crystal; case; functional; C–O bond length at the defect [Å]; net integrated spin magnetization [Bohr magnetons]
ferroelectric orthorhombic HfO2; C atom occupying an O lattice site (C_O), net charge +1, oxygen site of coordination number 4, defect symmetry C1; DFT (r2SCAN); 1.458; 1